Formula & Case & Theory & Remark & Result \\
\hline
K$_{3}$OI (100)/Rb$_{2}$HgO$_{2}$ (110) interface & - & r2SCAN+rVV10 with HSE06 band edges & - & valence-band offset (film minus the substrate) 1.83 eV; conduction-band offset (film minus the substrate) 0.79 eV \\
Hf$_{5}$Si$_{3}$ on a Si (001) substrate, with segregated Y & - & r2SCAN with HSE06 band edges & this method failed its lab check & electron injection barrier 0.28 eV; hole injection barrier 0.83 eV \\
NiZr on amorphous Al2O3 & - & r2SCAN meta-GGA & a learned potential made the glass; this method failed a lab check: effective work function on HfO₂ & Φ$_{m}$,eff 3.746 eV \\
ZrO$_{2}$–crystalline Zr$_{3}$TaC$_{4}$ interface, with 2 O/nm² at the interface & - & r2SCAN meta-GGA & a learned potential made the glass & electrode work function (WF) after interface cleavage 5.335 eV; ideal work of separation with unrelaxed surfaces 3.885 J/m² \\
TiSi$_{2}$ on an AlAs (110) substrate & - & r2SCAN meta-GGA & - & interfacial energy γ 1.44 J/m² \\
O_As at the Au(001)/GaAs(001) interface & 1.56×10¹⁴ cm⁻² & HSE06 hybrid DFT & an idealized interface; the same calculation in r2SCAN failed its lab check on Si and Ge & energy at the As site in bulk GaAs relative to the main interface site 1.12 eV; energy of the As-site substitutional defect in the fourth atomic layer on the GaAs side, relative to the primary interface site 0.62 eV; relative energy (As site in the 2nd atomic layer of GaAs vs. main interface site) 0.00 eV \\
P63/mmc Nb2AlC(0001) on Pm-3m SrMnO3(111) & - & r2SCAN+rVV10 & this method failed a lab check: work of separation & W$_{sep}$ 3.93 J/m² \\
film of SrSnO$_{3}$ (010) on Bi$_{2}$OS$_{2}$ (001) & - & r2SCAN+rVV10 & - & W$_{sep}$ 1.32 J/m²; shortest interatomic distance across the interface 2.63 angstrom; interfacial dipole -0.22 eV \\
film of BaSrTi$_{2}$O$_{6}$ (110) [perovskite (100)] on tetragonal PbTiO$_{3}$ (100) & - & r2SCAN+rVV10 & - & W$_{sep}$ 2.75 J/m²; shortest interatomic distance across the interface 1.95 angstrom; interfacial dipole -2.80 eV \\
film of TaIrTe$_{4}$ (001) on AuSn$_{4}$ (001) & - & r2SCAN+rVV10 & - & W$_{sep}$ 0.46 J/m²; shortest interatomic distance across the interface 3.08 angstrom; contact potential difference Φ(film) − Φ(substrate) 0.28 eV \\
Lu5Si3 on Si(001), with segregated Ag & - & r2SCAN meta-GGA & - & interfacial energy γ 0.90 J/m² \\
film of GeF$_{2}$ (011) on ThOSe (001) & - & r2SCAN+rVV10 & - & W$_{sep}$ 0.38 J/m²; shortest interatomic distance across the interface 2.28 angstrom; interfacial dipole -0.44 eV \\
film of monoclinic HfO$_{2}$ (11$\bar{1}$) on ZrN (100) & - & r2SCAN+rVV10 & this method missed its lab check & static dielectric constant ε$_{⊥}$ of the film perpendicular to its plane 16.8 \\
film of Ti$_{2}$AlC (0001) on trigonal Si$_{3}$N$_{4}$ (10$\bar{1}$0) & - & r2SCAN+rVV10 & this method failed a lab check: work of separation & W$_{sep}$ 4.75 J/m² \\
Zr$_{2}$Si on a Si (110) substrate, with segregated Zn & - & r2SCAN meta-GGA & - & interfacial energy γ 0.68 J/m² \\
zircon-structured HfSiO$_{4}$ (100)/Os (0001) interface & - & r2SCAN+rVV10 & - & interface spacing 2.02 angstrom \\
Al$_{2}$O$_{3}$–CdV interface & - & r2SCAN meta-GGA & a learned potential made the glass; this method failed a lab check: effective work function on HfO₂ & Φ$_{m}$,eff 3.878 eV \\
film of trigonal SiO$_{2}$ (10$\bar{1}$0) on 1L MoS$_{2}$ & - & r2SCAN+rVV10 & this method missed its lab check & film ε$_{∞}$,zz (z along the surface normal) 2.43 \\
Al0.125Ga0.875As0.8125Sb0.1875/Cd0.0625Mg0.9375S0.6875Se0.3125 on Ge(110) & - & HSE06 + SOC & this method failed a lab check: barrier for electrons & conduction-band offset (second layer minus the first layer) 0.171 eV \\
film of PrH$_{2}$ (111) on HfSiO$_{4}$ (100) & - & r2SCAN+rVV10 & this method failed a lab check: work of separation & W$_{sep}$ 1.33 J/m² \\
film of Pt$_{3}$Te$_{4}$ (0001) on LaCuOS (001) & - & r2SCAN+rVV10 & this method failed a lab check: work of separation & W$_{sep}$ 0.87 J/m² \\
Ge$_{2}$Sb$_{2}$Te$_{5}$ (0001)/Ag$_{2}$O$_{3}$ (110) interface & - & r2SCAN+rVV10 with HSE06 band edges & - & valence-band offset (film minus the substrate) 1.46 eV; conduction-band offset (film minus the substrate) 0.09 eV \\
BiGaO3(100)/Cs2PtCl6(100) & - & r2SCAN+rVV10 with HSE06 band edges & - & valence-band offset (film minus the substrate) 0.09 eV; conduction-band offset (film minus the substrate) -0.12 eV \\
film of hexagonal Si$_{3}$N$_{4}$ (10$\bar{1}$0) on MgO (100) & - & r2SCAN+rVV10 & - & W$_{sep}$ 2.10 J/m²; shortest interatomic distance across the interface 1.69 angstrom; interfacial dipole 3.91 eV \\